DFT results

non-crystalline SiO₂ with 4.1 surface OH groups per square nanometer, (2,4-dimethylpentadienyl)(ethylcyclopentadienyl)ruthenium adsorbed, in-plane cell area 1.45 nm² | transition-state theory on ωB97M-V//r²SCAN+rVV10 (remark: not checked against measurements; one patch of a glass that a learned potential made; the slab has a lower form) | Arrhenius activation energy of molecular desorption (250 °C): 1.19 eV | log10 of the rate constant of molecular desorption in s⁻¹ (150 °C): 4.0 | log10 of the rate constant of molecular desorption in s⁻¹ (250 °C): 6.8 | log10 of the rate constant of molecular desorption in s⁻¹ (350 °C): 8.6 | log10 of the rate constant of molecular desorption in s⁻¹ (450 °C): 9.9